Re3Ta4Si (I4/mcm) by DFT-r2SCAN → average volume per atom 16.1 Å^3/atom
VBO4 (I-4) by DFT-r2SCAN → average volume per atom 14.0 Å^3/atom
ZnFeSi2O6 (C2/c) by r²SCAN+U → magnetization M 0.00 μB/atom
AuCsSe2 (P4/mbm) by DFT-HSE06 → average volume per atom 33.5 Å^3/atom
InS (Pccn) by DFT-PBE → calculated lowest direct bandgap 1.58 eV [experiment: InS (β, orthorhombic): smallest direct gap 2.58 eV]
RhNiScGe3 (I4/mmm) by DFT-r2SCAN → average volume per atom 16.2 Å^3/atom
RuSc6Te2 (P-62m) by DFT-PBE → magnetization M 0.00 μB/atom
MnO (P3) by r²SCAN+U → crystallographic density Dx 4.36 g/cm^3 [experiment: MnO (manganosite, cubic, Fm-3m): density 5.37 g/cm³]